Computed values

[r2SCAN+rVV10] CaNiCN (P4/nmm), (100) surface, 8.6 Å film: work function = 2.93 eV
[r²SCAN] Ga4CuNi3Ca2 (P-4m2), neutral Ni antisite on the Ga site (site 3 of 3), periodic cell with 30 atoms: mean radial displacement of the defect's first coordination shell (positive outward) = -0.155 Å, max. displacement of host atoms = 0.271 Å
[HSE06+D3] MoWSSe3 (P21/m): average spacing between adjacent layers = 6.503 Å
[HSE12] Ag3Au4La2 (Fmmm), (001) slab, 21.7 Å thick: calculated E_g = 0.00 eV
[HISS] GeAsSe, As-site P in a sheet, 1 out of 12: calculated width of the largest electronic gap close to E_F = 1.859 eV, calculated highest occupied to lowest unoccupied eigenvalue gap = 1.859 eV
[r²SCAN] Pd4MoW (P4/mmm), (101) slab, 10.6 Å thick: surface energy per unit area = 2.17 J m-2
[r²SCAN] Cd3Mg2S5 (R-3m), (11-20) slab, 3.8 Å thick: calculated E_g = 1.82 eV
[BLYP] Zr2FePtSb2 (I-42d): calculated width of the largest electronic gap close to E_F = 1.096 eV, calculated highest occupied to lowest unoccupied eigenvalue gap = 1.096 eV
[r2SCAN+D4] AlIn5P5As (Pm), neutral Al antisite on the In site (site 5 of 5), periodic cell with 24 atoms: calculated width of the largest electronic gap close to E_F = 1.238 eV, calculated highest occupied to lowest unoccupied eigenvalue gap = 1.238 eV
[PET-OMat-S (machine-learned potential)] TaB (Cmcm): ΔH_f = -0.81 eV/atom
[GGA-PBEsol] Cu2Pd3 (P4/mmm), (101) slab, 10.8 Å thick: surface energy per unit area = 1.92 J m-2
[HISS] Cr3Fe3GeAs2 (P-62m) (remark: doubtful: the run may have ended in a false, metastable or unconverged electronic or spin state): magnetization M = 1.85 μ_B/atom